First-principles data

octafluorocyclobutane adsorbed on hydroxylated monoclinic HfO2(001), with 7.6 bridging OH per nm², coverage 0.95 per nm², intact / r2SCAN+rVV10 / surface distortion energy 0.01 eV / adsorbate strain energy (distortion/interaction analysis) 0.01 eV / interaction energy between the distorted adsorbate and distorted surface -0.53 eV / nonlocal dispersion contribution to the adsorption energy -0.34 eV